Computed values

Q: What does harmonic transition-state theory on rev-vdW-DF2 give for the reaction cyclo[CCHCH(O)CHCHCH]* + O* → cyclo[CCCH(O)CHCHCH]* + OH* on Mo(110) (remark: this method missed its lab check on barriers)?
A: The log₁₀(k_1/s⁻¹), forward step, per site with θ = 1 for each adsorbed reactant, T = 200 °C is -6.2, the log₁₀(k_1/s⁻¹), forward step, per site with θ = 1 for each adsorbed reactant, T = 300 °C is -2.8, the log₁₀(k_1/s⁻¹), forward step, per site with θ = 1 for each adsorbed reactant, T = 400 °C is -0.5 and the log10 of the reverse rate constant in s⁻¹ at 300 °C, per site at unit coverages is 6.1.

Q: What does harmonic transition-state theory on optB88-vdW//rev-vdW-DF2 give for the splitting of surface-bound SiCl into adsorbed chlorine and silicon atoms on W(110) (remark: the same calculation in rev-vdW-DF2 missed its lab check on barriers; the saddle is mainly another motion than the bond's breaking)?
A: The log10 of the rate constant of the forward reaction in s⁻¹ at 200 °C is 7.9, the log10 of the rate constant of the forward reaction in s⁻¹ at 300 °C is 8.6, the log10 of the rate constant of the forward reaction in s⁻¹ at 400 °C is 9.2 and the log10 of the reverse rate constant in s⁻¹ at 300 °C, per site at unit coverages is 3.5.

Task: estimate the harmonic transition-state theory on optB88-vdW//rev-vdW-DF2 result for BCl2* dissociation to BCl* + Cl* at the (0001) surface of ruthenium (remark: the same calculation in rev-vdW-DF2 missed its lab check on barriers).
Answer: log10 of the rate constant of the forward reaction in s⁻¹ at 200 °C 12.0, log10 of the rate constant of the forward reaction in s⁻¹ at 300 °C 12.1, log10 of the rate constant of the forward reaction in s⁻¹ at 400 °C 12.2 and log10 of the reverse rate constant in s⁻¹ at 300 °C, per site at unit coverages 2.7

Task: estimate the harmonic transition-state theory on RPBE//rev-vdW-DF2 result for the elementary step SiBr3CH3* + * → SiBr3* + CH3* on Si-terminated TiSi2(111) in the C54 phase (remark: the reactant is unbound in this method, so this means little).
Answer: log10 of the rate constant of the forward reaction in s⁻¹ at 200 °C -5.5, log10 of the rate constant of the forward reaction in s⁻¹ at 300 °C -2.2 and log10 of the rate constant of the forward reaction in s⁻¹ at 400 °C 0.1

Task: estimate the harmonic transition-state theory on optB88-vdW//rev-vdW-DF2 result for COOH(ads) → CO(ads) + OH(ads) on NiSi(010) (Ni–Si termination, axis order b < a < c) (remark: the same calculation in rev-vdW-DF2 missed its lab check on barriers; the saddle is mainly another motion than the bond's breaking).
Answer: log10 of the rate constant of the forward reaction in s⁻¹ at 200 °C 7.4, log10 of the rate constant of the forward reaction in s⁻¹ at 300 °C 8.5, log10 of the rate constant of the forward reaction in s⁻¹ at 400 °C 9.3 and log10 of the reverse rate constant in s⁻¹ at 300 °C, per site at unit coverages -0.3

Q: What does harmonic transition-state theory on r²SCAN+rVV10//rev-vdW-DF2 give for the reaction TiBr2* → TiBr* + Br* on Al-terminated γ-TiAl(110) (remark: the same calculation in rev-vdW-DF2 missed its lab check on barriers; the energy of spin polarization is rev-vdW-DF2's; the slab's lower magnetic state isn't used)?
A: The log10 of the rate constant of the forward reaction in s⁻¹ at 200 °C is 2.2, the log10 of the rate constant of the forward reaction in s⁻¹ at 300 °C is 3.9, the log10 of the rate constant of the forward reaction in s⁻¹ at 400 °C is 5.2 and the log10 of the reverse rate constant in s⁻¹ at 300 °C, per site at unit coverages is 11.2.

Task: estimate the harmonic transition-state theory on r²SCAN+rVV10//rev-vdW-DF2 result for the fragmentation Ta(CH3)(NH2)Cl2(a) → Ta(NH2)Cl2(a) + CH3(a) on (10-11)-oriented ε-TaN with nitrogen termination (remark: the same calculation in rev-vdW-DF2 missed its lab check on barriers; the barrier may be too low, as DFT didn't follow the whole path).
Answer: log10 of the rate constant of the forward reaction in s⁻¹ at 200 °C 6.3, log10 of the rate constant of the forward reaction in s⁻¹ at 300 °C 7.5, log10 of the rate constant of the forward reaction in s⁻¹ at 400 °C 8.4 and log10 of the reverse rate constant in s⁻¹ at 300 °C, per site at unit coverages 2.8

Q: What does harmonic transition-state theory on optB88-vdW//rev-vdW-DF2 give for Si3H8 dissociation into SiH3SiH2 and SiH3 on the Si-terminated (011) surface of PtSi (lattice axes b < a < c) (remark: the same calculation in rev-vdW-DF2 missed its lab check on barriers)?
A: The log10 of the rate constant of the forward reaction in s⁻¹ at 200 °C is 5.5, the log10 of the rate constant of the forward reaction in s⁻¹ at 300 °C is 6.7, the log10 of the rate constant of the forward reaction in s⁻¹ at 400 °C is 7.5, the log10 of the reverse rate constant in s⁻¹ at 300 °C, per site at unit coverages is -6.2 and the log10 of the fraction of gas-phase collisions with the surface that lead to reaction at 300 °C is -4.9.

Q: What does harmonic transition-state theory on rev-vdW-DF2 give for the reaction Ir(hfac)* → Ir* + hfac* on Ir(211) (hfac: hexafluoroacetylacetonate) (remark: this method missed its lab check on barriers; the barrier may be too low, as DFT didn't follow the whole path)?
A: The log10 of the rate constant of the forward reaction in s⁻¹ at 200 °C is 5.3, the log10 of the rate constant of the forward reaction in s⁻¹ at 300 °C is 6.7, the log10 of the rate constant of the forward reaction in s⁻¹ at 400 °C is 7.6 and the log10 of the reverse rate constant in s⁻¹ at 300 °C, per site at unit coverages is 6.3.

Q: What does harmonic transition-state theory on optB88-vdW//rev-vdW-DF2 give for dissociation of adsorbed CH3NC(CH2)N into CH2NC(CH2)N* and H* on Si-terminated NiSi2(111) (remark: the same calculation in rev-vdW-DF2 missed its lab check on barriers)?
A: The log10 of the rate constant of the forward reaction in s⁻¹ at 200 °C is 1.7, the log10 of the rate constant of the forward reaction in s⁻¹ at 300 °C is 3.7, the log10 of the rate constant of the forward reaction in s⁻¹ at 400 °C is 5.1 and the log10 of the reverse rate constant in s⁻¹ at 300 °C, per site at unit coverages is 7.8.

Q: What does harmonic transition-state theory on optB88-vdW//rev-vdW-DF2 give for dissociation of adsorbed CH3CCC(CH3)O into CH3CCCCH3* and O* on Al-terminated RuAl(100) (remark: the same calculation in rev-vdW-DF2 missed its lab check on barriers)?
A: The log10 of the rate constant of the forward reaction in s⁻¹ at 200 °C is 2.7, the log10 of the rate constant of the forward reaction in s⁻¹ at 300 °C is 4.4, the log10 of the rate constant of the forward reaction in s⁻¹ at 400 °C is 5.5, the log10 of the reverse rate constant in s⁻¹ at 300 °C, per site at unit coverages is 0.5 and the log10 of the fraction of gas-phase collisions with the surface that lead to reaction at 300 °C is 0.0.

Task: estimate the harmonic transition-state theory on r²SCAN+rVV10//rev-vdW-DF2 result for the reaction SiF3I* → SiF2I* + F* on Ni-terminated δ-Ni2Si(100) (axes b < a < c) (remark: the same calculation in rev-vdW-DF2 missed its lab check on barriers; DFT didn't follow the whole path).
Answer: log10 of the rate constant of the forward reaction in s⁻¹ at 200 °C 4.1, log10 of the rate constant of the forward reaction in s⁻¹ at 300 °C 5.5, log10 of the rate constant of the forward reaction in s⁻¹ at 400 °C 6.5 and log10 of the fraction of gas-phase collisions with the surface that lead to reaction at 300 °C -2.8

Q: What does harmonic transition-state theory on RPBE//rev-vdW-DF2 give for the reaction AlCpCl* → Al(Cp)* + Cl* on Al/Sc-terminated Al3Sc(111)?
A: The log10 of the rate constant of the forward reaction in s⁻¹ at 200 °C is 13.0, the log10 of the rate constant of the forward reaction in s⁻¹ at 300 °C is 13.1, the log10 of the rate constant of the forward reaction in s⁻¹ at 400 °C is 13.1 and the log10 of the reverse rate constant in s⁻¹ at 300 °C, per site at unit coverages is 9.3.

Task: estimate the harmonic transition-state theory on optB88-vdW//rev-vdW-DF2 result for the reaction Cu(CF3C(O)CC(CF3)O)* → Cu* + CF3C(O)CC(CF3)O* on Al-terminated θ-CuAl2(001) (remark: the same calculation in rev-vdW-DF2 missed its lab check on barriers).
Answer: log10 of the rate constant of the forward reaction in s⁻¹ at 200 °C 7.7, log10 of the rate constant of the forward reaction in s⁻¹ at 300 °C 8.5 and log10 of the rate constant of the forward reaction in s⁻¹ at 400 °C 9.1

Task: estimate the harmonic transition-state theory on RPBE//rev-vdW-DF2 result for the surface reaction cyclo[C(CH2CH3)(SiH2)CHCHCHCH]* → cyclo[C(CH2CH3)(SiH)CHCHCHCH]* + H* on a CsCl-type RuSi(110) surface terminated by both Ru and Si.
Answer: log10 of the rate constant of the forward reaction in s⁻¹ at 200 °C 8.3, log10 of the rate constant of the forward reaction in s⁻¹ at 300 °C 9.2, log10 of the rate constant of the forward reaction in s⁻¹ at 400 °C 9.9 and log10 of the reverse rate constant in s⁻¹ at 300 °C, per site at unit coverages 10.2

Q: What does harmonic transition-state theory on r²SCAN+rVV10//rev-vdW-DF2 give for the reaction Ti(CH3)2Cp2* → Ti(CH2)(CH3)Cp2* + H* on Al-terminated Al3Ti(110) (remark: the same calculation in rev-vdW-DF2 missed its lab check on barriers; it probably has a faster way to split)?
A: The log10 of the rate constant of the forward reaction in s⁻¹ at 200 °C is 1.5, the log10 of the rate constant of the forward reaction in s⁻¹ at 300 °C is 3.4, the log10 of the rate constant of the forward reaction in s⁻¹ at 400 °C is 4.8, the log10 of the reverse rate constant in s⁻¹ at 300 °C, per site at unit coverages is 1.3 and the log10 of the fraction of gas-phase collisions with the surface that lead to reaction at 300 °C is -8.4.

Q: What does harmonic transition-state theory on optB88-vdW//rev-vdW-DF2 give for NH3* + O* → NH2* + OH* on Rh(111) predosed to 9.9 O per nm² (1.01 nm² cell) (remark: the same calculation in rev-vdW-DF2 missed its lab check on clean surfaces' barriers; the layer rearranges into a higher form than its reference, and a lower one may exist; the search may have missed a lower arrangement of the layer)?
A: The log₁₀(k_1/s⁻¹), forward step, per site with θ = 1 for each adsorbed reactant, T = 200 °C is -0.1, the log₁₀(k_1/s⁻¹), forward step, per site with θ = 1 for each adsorbed reactant, T = 300 °C is 2.2, the log₁₀(k_1/s⁻¹), forward step, per site with θ = 1 for each adsorbed reactant, T = 400 °C is 3.9 and the log10 of the reverse rate constant in s⁻¹ at 300 °C, per site at unit coverages is 7.9.

Q: What does harmonic transition-state theory on optB88-vdW//rev-vdW-DF2 give for the reaction CH2CHO* → CHCHO* + H* on Cu(111) (remark: the same calculation in rev-vdW-DF2 missed its lab check on barriers)?
A: The log10 of the rate constant of the forward reaction in s⁻¹ at 200 °C is 1.6, the log10 of the rate constant of the forward reaction in s⁻¹ at 300 °C is 3.6, the log10 of the rate constant of the forward reaction in s⁻¹ at 400 °C is 5.0 and the log10 of the reverse rate constant in s⁻¹ at 300 °C, per site at unit coverages is 6.6.

Q: What does harmonic transition-state theory on optB88-vdW//rev-vdW-DF2 give for the reaction MoO(OH)Cl* → MoOCl* + OH* on Mo/N-terminated β-Mo2N(001) (remark: the same calculation in rev-vdW-DF2 missed its lab check on barriers)?
A: The log10 of the rate constant of the forward reaction in s⁻¹ at 200 °C is 6.8, the log10 of the rate constant of the forward reaction in s⁻¹ at 300 °C is 7.8, the log10 of the rate constant of the forward reaction in s⁻¹ at 400 °C is 8.5 and the log10 of the reverse rate constant in s⁻¹ at 300 °C, per site at unit coverages is 9.5.

Q: What does harmonic transition-state theory on optB88-vdW//rev-vdW-DF2 give for the reaction CH3NCH2* → CH3NCH* + H* on Al/Ni-terminated NiAl(110) (remark: the same calculation in rev-vdW-DF2 missed its lab check on barriers)?
A: The log10 of the rate constant of the forward reaction in s⁻¹ at 200 °C is 8.6, the log10 of the rate constant of the forward reaction in s⁻¹ at 300 °C is 9.4, the log10 of the rate constant of the forward reaction in s⁻¹ at 400 °C is 9.9, the log10 of the reverse rate constant in s⁻¹ at 300 °C, per site at unit coverages is 8.0 and the log10 of the fraction of gas-phase collisions with the surface that lead to reaction at 300 °C is 0.0.

Q: What does harmonic transition-state theory on optB88-vdW//rev-vdW-DF2 give for the surface reaction CH3N(CH)CH_ads → CH3NCH_ads + CH_ads over Ni(111) (remark: the same calculation in rev-vdW-DF2 missed its lab check on barriers)?
A: The log10 of the rate constant of the forward reaction in s⁻¹ at 200 °C is 6.6, the log10 of the rate constant of the forward reaction in s⁻¹ at 300 °C is 7.6, the log10 of the rate constant of the forward reaction in s⁻¹ at 400 °C is 8.4 and the log10 of the reverse rate constant in s⁻¹ at 300 °C, per site at unit coverages is 2.8.

Task: estimate the harmonic transition-state theory on rev-vdW-DF2 result for CH3CH2CH* → CH3CH2C* + H* on the Si-terminated (10-11) surface of hexagonal MoSi2 (remark: this method missed its lab check on barriers).
Answer: log10 of the rate constant of the forward reaction in s⁻¹ at 200 °C 6.0, log10 of the rate constant of the forward reaction in s⁻¹ at 300 °C 7.3, log10 of the rate constant of the forward reaction in s⁻¹ at 400 °C 8.1 and log10 of the reverse rate constant in s⁻¹ at 300 °C, per site at unit coverages 8.2

Task: estimate the harmonic transition-state theory on rev-vdW-DF2 result for the dissociation AlH* → Al* + H* on Al/Co-terminated CoAl(110) (remark: this method missed its lab check on barriers).
Answer: log10 of the rate constant of the forward reaction in s⁻¹ at 200 °C 11.8, log10 of the rate constant of the forward reaction in s⁻¹ at 300 °C 12.1, log10 of the rate constant of the forward reaction in s⁻¹ at 400 °C 12.3 and log10 of the reverse rate constant in s⁻¹ at 300 °C, per site at unit coverages 10.0

Task: estimate the harmonic transition-state theory on r²SCAN+rVV10//rev-vdW-DF2 result for the ring-to-chain isomerization of adsorbed C6 on Si-terminated CoSi2(111) (chain-C6: a chain of bare carbon atoms, ring-C6: a ring of bare carbon atoms) (remark: the same calculation in rev-vdW-DF2 missed its lab check on barriers).
Answer: log10 of the rate constant of the forward reaction in s⁻¹ at 200 °C 8.0, log10 of the rate constant of the forward reaction in s⁻¹ at 300 °C 8.9 and log10 of the rate constant of the forward reaction in s⁻¹ at 400 °C 9.6

Q: What does harmonic transition-state theory on r²SCAN+rVV10//rev-vdW-DF2 give for the reaction C2* → 2 C* on Si-terminated TiSi(210) (axes b < c < a) (remark: the same calculation in rev-vdW-DF2 missed its lab check on barriers; the surface itself rearranges; only an estimate, as no saddle converged)?
A: The log10 of the rate constant of the forward reaction in s⁻¹ at 200 °C is -4.9, the log10 of the rate constant of the forward reaction in s⁻¹ at 300 °C is -1.7, the log10 of the rate constant of the forward reaction in s⁻¹ at 400 °C is 0.6 and the log10 of the reverse rate constant in s⁻¹ at 300 °C, per site at unit coverages is 7.2.

Task: estimate the harmonic transition-state theory on RPBE//rev-vdW-DF2 result for CH2CHCH(a) → CHCHCH(a) + H(a) on IrAl(110)-Al/Ir.
Answer: log10 of the rate constant of the forward reaction in s⁻¹ at 200 °C 10.3, log10 of the rate constant of the forward reaction in s⁻¹ at 300 °C 10.9, log10 of the rate constant of the forward reaction in s⁻¹ at 400 °C 11.2 and log10 of the reverse rate constant in s⁻¹ at 300 °C, per site at unit coverages 5.5

Task: estimate the harmonic transition-state theory on rev-vdW-DF2 result for the reaction SiFI* → SiF* + I* on Si-terminated NbSi2(10-12) (remark: this method missed its lab check on barriers).
Answer: log10 of the rate constant of the forward reaction in s⁻¹ at 200 °C 11.7, log10 of the rate constant of the forward reaction in s⁻¹ at 300 °C 11.8, log10 of the rate constant of the forward reaction in s⁻¹ at 400 °C 11.9 and log10 of the reverse rate constant in s⁻¹ at 300 °C, per site at unit coverages 3.8